First-principles data

formula  space group  system  method  remark  result  lab value
otherwise H-passivated 4H-SiC(0001) surface with bilayer-high steps  -  reaction SiH3* + H* → SiH2* + H2(g) (elimination from an adsorbed fragment; the group's H leaves with the other site's H) at an atom of a step's edge and a top atom bonded to it (C-SiH3 and Si-H), 2.62 nm² cell  RPBE//r2SCAN+rVV10  not checked against measurements  activation barrier relative to the start of the reaction pathway 2.92 eV; reverse activation barrier measured from the adsorbed final state 1.41 eV  -
Pd<sub>2</sub>Si  P-62m, hexagonal  sodium impurity atoms dissolved, rich limits set by the pure elements or spontaneous vacancies, ignoring other compounds  r2SCAN meta-GGA  this method missed its lab check  activation energy for Pd-vacancy-mediated diffusion at equilibrium under Pd-rich conditions, referenced to the most stable site 3.87 eV; equilibrium activation energy Q for diffusion via Pd vacancies in the Si-rich limit, measured from its lowest-energy site 1.60 eV  -
H<sub>2</sub> adsorbed on silicon-terminated IrSi(011) (lattice axes b < a < c) with a precoverage of 15.3 Si per nm²  -  1.57 nm² cell  r2SCAN+rVV10//rev-vdW-DF2  the same calculation in rev-vdW-DF2 missed its lab check on clean surfaces; a stray imaginary mode, so a lower structure may lie near; the layer is metastable  adsorption energy, with more negative values meaning stronger binding -0.07 eV; shift in adsorption energy vs. the clean surface (positive if weaker) 0.00 eV  -
single V atom adsorbed on monolayer hexagonal BN  -  -  transition-state theory on PBEsol  the same calculation in r2SCAN+rVV10 missed its lab check on barriers; the prefactor is assumed, and may be tenfold off  per-path rate constant for hopping in the lowest-barrier direction at 25 °C 2.1e+08 s⁻¹; per-path rate constant for hopping in the lowest-barrier direction at 100 °C 2.1e+09 s⁻¹; per-path rate constant for hopping in the lowest-barrier direction at 250 °C 3.1e+10 s⁻¹; per-path rate constant for hopping in the lowest-barrier direction at 400 °C 1.5e+11 s⁻¹  -
clean Ru(0001)  -  C atom (in CH3; bonded to 3 H, and to 3 Ru of the surface; one of 3 alike) of the adsorbed product of the step AlMe2* → AlMe* + Me* (earlier: AlMe3 monomer dissociates at its bond to Me), coverage 0.99 per nm²  r2SCAN+rVV10  one Me had left the Al atom beforehand, which the equation doesn't show; the product may have lower forms  distance from C to its nearest bonded H neighbour 1.11 Å; longest C-H bond distance 1.12 Å; shortest adsorbate–surface C–Ru distance 2.29 Å; longest adsorbate–surface C–Ru bond 2.30 Å; z coordinate relative to the highest non-hydrogen atom of the slab without adsorbate 1.7 Å  -
AlN  -  carbon-carbon pair (CN–CN), in its lowest form at each charge  HSE06 hybrid DFT  the spin is unsure; not checked against measurements  transition level ε(0/+2) measured from the VBM 1.43 eV; pressure coefficient of ε(+2/0) − E<sub>V</sub> -19 meV/GPa; pressure dependence of the (+2/0) level depth below E<sub>C</sub>, d(E<sub>C</sub> − E<sub>T</sub>)/dP 63 meV/GPa  -
second transition state in the aqueous cleavage of the Si-H bond of Si(GeH3)3-H (a cluster model of SiGe) by HF2⁻ with NH4⁺  -  3 further explicit waters, etchant at 1 mol/L, its parts already together, associative path; at this point: Si-H breaks and H transfer  ωB97M-V/SMD//B3LYP-D4  -  Wiberg index of the scissile Si–H bond to the leaving group 0.34; IAO atomic charge at the Si centre 0.52 e; IAO partial charge of the leaving hydrogen atom -0.28 e  -
V on 1L 1T-SnS<sub>2</sub> (one adsorbed atom)  -  -  rev-vdW-DF2  the same calculation in r2SCAN+rVV10 missed its lab check on barriers  hopping barrier along the easiest diffusion direction 1.470 eV  -
Si–Si bond rupture in aqueous medium with OH⁻ as the etching species (silicon represented by the cluster Si(SiH<sub>3</sub>)F<sub>2</sub>–SiH<sub>3</sub>)  -  2 further explicit waters, etchant at 1 mol/L, associative path  ωB97M-V/SMD//B3LYP-D4  this method missed its lab check; no saddle was found, so a constrained structure stands in for it; in ωB97M-V/SMD it lies below a neighboring minimum, so is no barrier from that side  ΔG<sub>TS1</sub> relative to the sum of the isolated reactants (Si–O bond making, T = 25 °C) 34.2 kJ/mol  -
Ge  -  substitutional gold (AuGe), in its lowest form at each charge  DD-r2SCAN  the spin is unsure  acceptor ionization energy (−1/0) 0.25 eV; pressure coefficient of ε(0/-1) − E<sub>V</sub> -3 meV/GPa; pressure dependence of the (0/-1) level depth below E<sub>C</sub>, d(E<sub>C</sub> − E<sub>T</sub>)/dP 52 meV/GPa  Ge (Fd-3m): defect level above the valence band = 0.15 eV (for Au, acceptor, Au- ion)
the reaction IrCp(CO)2* → Ir(CO)2* + (Cp)* on Ir(111)  -  -  harmonic transition-state theory on r2SCAN+rVV10//rev-vdW-DF2  the same calculation in rev-vdW-DF2 missed its lab check on barriers; an adsorbate's ring lies on the surface, and has nearly left its metal  log10 of the forward rate constant in s⁻¹ at 200 °C 9.0; log10 of the forward rate constant in s⁻¹ at 300 °C 9.7; log10 of the forward rate constant in s⁻¹ at 400 °C 10.2  -
Al<sub>7</sub>BN<sub>8</sub>  Cm, monoclinic  tungsten substituting for boron (WB), an ordered alloy  HSE06 hybrid DFT  -  most positive stable charge state 3 e  -
interstitial N<sub>2</sub> molecule in amorphous In-Ga-Zn oxide (In:Ga:Zn = 5:1:6)  -  at a site beside a void where it rests at charge 0 as an N2 molecule, with N bonded to no metal, and N bonded to no metal, Fermi level at the conduction band minimum, against N2 gas  r2SCAN meta-GGA  a learned potential made the glass; not checked against measurements; without dispersion; one site in one model; includes a lasting rearrangement of the glass  E<sub>form</sub>, charge state 0 0.92 eV  -
zinc-blende SiGe  -  hydrogen-vacancy pair (H<sub>i</sub>–V<sub>Si</sub>), an ordered alloy, net spin 0 μB at charge +1 and 1 μB at charge 0  HISS  this method missed its lab check  transition level ε(0/+1) measured from the VBM 0.24 eV; donor ionization energy (0/+1) 1.12 eV  -
otherwise clean A-face GaAs(111) in the 2×2 reconstruction  -  reaction H2(g) + Cl* → H* + HCl(g) (exchange with a surface group; the molecule's H atom bonds to the surface group's Cl atom, and the rest of the molecule stays on the surface) at a surface Ga atom, a neighbouring As bears H, 1.66 nm² cell  r2SCAN+rVV10  not checked against measurements  barrier height referenced to the adsorbed state 0.95 eV; E<sub>TS</sub> relative to separated reactants 0.87 eV; E<sub>a</sub>,rev (from an intermediate) 0.63 eV; overall reaction barrier, maximum energy rise from any state to a subsequent state, including product desorption 1.29 eV  -
InGaZnO<sub>4</sub> (space group R3m) doped with 1.4×10²¹ cm⁻³ B on 11.1% of the Zn sites  -  crystal with Ga and Zn in separate layers, periodic array of neutral dopants, at the undoped r2SCAN lattice, site symmetry m, no spin-orbit coupling  TASK on r2SCAN geometries  not checked against measurements; another form is close in energy, and other methods may prefer it  shift of the valence band maximum on doping, referenced to the host atomic cores -0.107 eV; remaining spectral weight at the top of the valence band 68 %; B contribution to the valence band maximum 0.0 %; shift of the conduction band minimum on doping, referenced to the host atomic cores -0.138 eV; spectral weight retained by the conduction band edge 97 %; proportion of the CBM wavefunction residing on B 0.7 %  -